Simulation summary

Formula, Space group, Theory, Remark, Result
Mg3SbBr3, "Pm-3m, #221", DD-RSH-CAM with spin-orbit coupling, -, calculated band gap 2.1 eV
Zr2I3Br, "P21/m, #11", r2SCAN+rVV10, -, density 5.79 g/cm³; energy above competing phases 11 meV/atom; cohesive energy 4.12 eV/atom
KRe3O2N4, "Amm2, #38", DFT-r2SCAN, -, energy of formation -0.7 eV/atom
Sr2NiUO6, "P21/c, #14", r2SCAN+U, -, density 6.92 g/cm³; energy above competing phases 21 meV/atom
CuAuO2, R-3m, DFT-r2SCAN, the magnetic order is undecided, largest atomic moment 0.91 μB; size of the spin polarisation at Fermi level 13 %
CuMnP2S6, "C2, #5", "r2SCAN linear response, Monte Carlo", -, Néel temperature by linear response 82 K
SrSb2O4, "C2, #5", DD-r2SCANH with spin-orbit coupling, -, excess of the least direct gap over the band gap by DD-r2SCANH 0.00 eV
NaAgSe, "P4/nmm, #129", DFT-HSE06, -, calculated least direct gap 0.94 eV
Mn5GeTe3, P4/nmm, r2SCAN+rVV10, -, calculated least direct gap 0.75 eV
KH3F4, "R-3c, #167", DFT-r2SCAN, -, net moment 0.0 μB/atom
Cs2Ni(PO4)(OH), Cc, DFT-r2SCAN, -, calculated band gap 2.6 eV
Zr5Os3C, P4/nmm, DFT-r2SCAN, -, energy above competing phases 25 meV/atom